Computed values

We ran transition-state theory on HSE06-D3(BJ)//r2SCAN+rVV10 on the reaction Mo(PhEt)2 → Mo(PhEt)* + PhEt (Mo(PhEt)2 = bis(ethylbenzene)molybdenum) at a full inhibitor layer of acetylacetone (enol) (bound by Hacac + NH2* → C5H7O2* + NH3; 3.4 per nm²) on amorphous Si3N4, surface groups: 4.3 NH2/nm² + 4.3 NH/nm² (1.16 nm² cell, gas at 10 Pa) (remark: not checked against measurements; from a constrained structure, not a true saddle; its edge-sharing tetrahedra may be unusually reactive; its electronic state is in doubt; one patch of a glass that a learned potential made; the slab has a lower form; with estimated vibrations) and found that its common logarithm of the forward reaction rate coefficient (per second, from the adsorbed state) at 250 °C is -71.1.

When the reaction O-H* + Hf(NEtMe)4 → O-Hf(NEtMe)3* + HNEtMe (Hf(NEtMe)4 = tetrakis(ethylmethylamido)hafnium) at a full inhibitor layer of butylphosphonic acid (bound by BuPO3H2 + OH* → PC4H10O3* + H2O; 3.4 per nm²) on amorphous SiO2 with 4.1 OH/nm² (1.45 nm² cell, gas at 10 Pa) is calculated with transition-state theory on rev-vdW-DF2//r2SCAN+rVV10 (remark: not checked against measurements; from a constrained structure, not a true saddle; one patch of a glass that a learned potential made; the slab has a lower form; with estimated vibrations), the common logarithm of the forward reaction rate coefficient (per second, from the adsorbed state) at 250 °C is -48.1.

We ran transition-state theory on HSE06-D3(BJ)//r2SCAN+rVV10 on the reaction Ru(tmm)(CO)3 → Ru(tmm)(CO)2* + CO (Ru(tmm)(CO)3 = tricarbonyl(trimethylenemethane)ruthenium) at a full inhibitor layer of acetylacetone (enol) (bound by Hacac + OH* → C5H7O2* + H2O; 3.3 per nm²), less one molecule per cell, on amorphous HfO2 with 6.7 OH per nm² (1.19 nm² cell, gas at 10 Pa) (remark: not checked against measurements; from a constrained structure, not a true saddle; one patch of a glass that a learned potential made; with estimated vibrations) and found that its common logarithm of the forward reaction rate coefficient (per second, from the adsorbed state) at 250 °C is -9.8.

When the reaction O-H* + HfCpCl3 → O-HfCl3* + CpH (HfCpCl3 = trichloro(cyclopentadienyl)hafnium) on amorphous Ta2O5 with 4.7 OH/nm² (1.27 nm² cell, gas at 10 Pa) is calculated with transition-state theory on optB88-vdW//r2SCAN+rVV10 (remark: r2SCAN+rVV10 missed its lab check on sticking probabilities; includes a surface proton's move; one patch of a glass that a learned potential made; other bonds change too; the slab has a lower form; with estimated vibrations), the common logarithm of the forward reaction rate coefficient (per second, from the adsorbed state) at 250 °C is 1.5.

We ran transition-state theory on ωB97M-V//r2SCAN+rVV10 on the reaction BuSH → SBu* + H* (by S-H scission, opening one of the surface's Si-Si bonds; BuSH = butanethiol) on NH2/H-terminated Si(100)-(2×1) (one of each per dimer, all NH2 on the same side of the dimer row) (1.18 nm² cell, gas at 10 Pa) (remark: r2SCAN+rVV10 missed its lab check on sticking probabilities; with estimated vibrations) and found that its common logarithm of the forward reaction rate coefficient (per second, from the adsorbed state) at 250 °C is -7.4.

When the reaction [C2H3O2]* + Ta(NMe2)5 → NMe2* + [C2H3O2]Ta(NMe2)4* (Ta(NMe2)5 = pentakis(dimethylamido)tantalum) at a full inhibitor layer of acetic acid (bound by AcOH → C2H3O2* + ½ H2; 7.4 per nm²), less one molecule per cell, on clean tungsten (110) surface (1.48 nm² cell, gas at 10 Pa) is calculated with transition-state theory on optB88-vdW//r2SCAN+rVV10 (remark: not checked against measurements; from a constrained structure, not a true saddle; with estimated vibrations), the common logarithm of the forward reaction rate coefficient (per second, from the adsorbed state) at 250 °C is -68.0.

When the reaction SiMe2(NMe2)2 → SiMe2(NMe2)* + NMe2* (with further changes of bonds; SiMe2(NMe2)2 = bis(dimethylamino)dimethylsilane) on Cu2O(100) model of the Cu native oxide, with 5.6 bridging OH sites per nm² (1.43 nm² cell, gas at 10 Pa) is calculated with transition-state theory on rev-vdW-DF2//r2SCAN+rVV10 (remark: this method missed its lab check on sticking probabilities; the saddle covers only part of the step; with estimated vibrations), the common logarithm of the forward reaction rate coefficient (per second, from the adsorbed state) at 250 °C is -3.4.

We ran transition-state theory on optB88-vdW//r2SCAN+rVV10 on the reaction Ru(EtCp)(dmpd) → Ru(dmpd)* + EtCp* (Ru(EtCp)(dmpd) = (2,4-dimethylpentadienyl)(ethylcyclopentadienyl)ruthenium) at a full inhibitor layer of butanal (bound by butanal → C4H7O* + ½ H2; 5.6 per nm²) on clean (100)-oriented TiN surface (1.78 nm² cell, gas at 10 Pa) (remark: not checked against measurements; a surface atom is drawn up, over an unknown barrier; from a constrained structure, not a true saddle; with estimated vibrations) and found that its common logarithm of the forward reaction rate coefficient (per second, from the adsorbed state) at 250 °C is -51.3.

When the reaction Mo(C6H6)2 → C12H11Mo* + H* (by C-H scission) at a full inhibitor layer of acetylacetone (enol) (bound by Hacac → C5H7O2* + ½ H2; 3.3 per nm²) on clean molybdenum (110) surface (1.54 nm² cell, gas at 10 Pa) is calculated with transition-state theory on optB88-vdW//r2SCAN+rVV10 (remark: not checked against measurements; a spectator ligand has slipped on or left its metal; with estimated vibrations), the common logarithm of the forward reaction rate coefficient (per second, from the adsorbed state) at 250 °C is -16.3.

We ran transition-state theory on rev-vdW-DF2//r2SCAN+rVV10 on the reaction O-H* + HfCp2Cl2 → O-Hf(C5H5)Cl2* + CpH (HfCp2Cl2 = dichlorobis(cyclopentadienyl)hafnium) on amorphous WO3 with 4.1 OH/nm² (model of the native oxide on W) (1.46 nm² cell, gas at 10 Pa) (remark: this method missed its lab check on sticking probabilities; a lower path may exist; one patch of a glass that a learned potential made; with estimated vibrations) and found that its common logarithm of the forward reaction rate coefficient (per second, from the adsorbed state) at 250 °C is 0.5.

When the reaction [CHO2]* + MoO2Cl2 → Cl* + [CHO2]MoO2Cl* at a full inhibitor layer of HCOOH (bound by HCOOH + OH* → CHO2* + H2O; 4.5 per nm²), less one molecule per cell, on amorphous Al2O3 with 7.2 OH/nm² (1.11 nm² cell, gas at 10 Pa) is calculated with transition-state theory on rev-vdW-DF2//r2SCAN+rVV10 (remark: not checked against measurements; one patch of a glass that a learned potential made; other bonds change too; the slab has a lower form; with estimated vibrations), the common logarithm of the forward reaction rate coefficient (per second, from the adsorbed state) at 400 °C is 5.8.

We ran transition-state theory on optB88-vdW//r2SCAN+rVV10 on the reaction [C6H17N2Si]* + HfCpCl3 → Cl* + [C6H17N2Si]Hf(C5H5)Cl2* (HfCpCl3 = trichloro(cyclopentadienyl)hafnium) at a full inhibitor layer of bis(dimethylamino)dimethylsilane (bound by SiMe2(NMe2)2 → SiC6H17N2* + ½ H2; 1.9 per nm²) on clean ruthenium (0001) surface (1.57 nm² cell, gas at 10 Pa) (remark: not checked against measurements; from a constrained structure, not a true saddle; with estimated vibrations) and found that its common logarithm of the forward reaction rate coefficient (per second, from the adsorbed state) at 250 °C is 0.7.